First-principles data

At the r²SCAN molecular dynamics level, one impact of a neutral 25 eV Ar atom on Si(111), with one H on each top Si atom, after 7.8 exchanges per nm² of H for Br (incident along the normal, aimed at a point 0.1 Å from the highest Si atom, on a line that passes 0.10 Å from Br 2.2 Å above the top and 0.10 Å from Si at the top, slab at 0 K, depths below the host's highest atom, negative above it) (remark: one trajectory, not a mean) shows a shortest projectile–atom distance in the 1.2 fs snapshot of 3.87 Å, a shortest projectile–atom distance in the 7.1 fs snapshot of 3.22 Å, a shortest projectile–atom distance in the 13 fs snapshot of 2.57 Å, a shortest projectile–atom distance in the 19.2 fs snapshot of 1.95 Å, a shortest projectile–atom distance in the 26.8 fs snapshot of 1.56 Å and a shortest projectile–atom distance in the 33.9 fs snapshot of 1.99 Å.